DFT results

According to r²SCAN, Cs3Mo2O6F3 (space group P63/mmc, No. 194) has a highest polar longitudinal optical phonon frequency of 946 cm^-1.
According to r²SCAN, ordered Mg0.5Cd0.25Zn0.25O (space group I-42m, No. 121) has a highest polar longitudinal optical phonon frequency of 631 cm^-1.